Computed values

r2SCAN gives SrAlH₅ (Pbcm, No. 57) a formation energy of -0.40 eV/atom.
r2SCAN+rVV10 gives Rb₄CaU₃S₁₂ (Im-3m, No. 229) a formation energy of -1.54 eV/atom.